## gaseous W(CO)3(NH3), name: amminetricarbonyltungsten
binary-encounter-Bethe (BEB) theory on Hartree-Fock orbitals with an ωB97M-V threshold results
remark: not checked against measurements; Hartree-Fock's electronic state may differ from DFT's
peak total electron-impact ionization cross section: 18.0 Å²
electron energy at the peak of the ionization cross section: 78 eV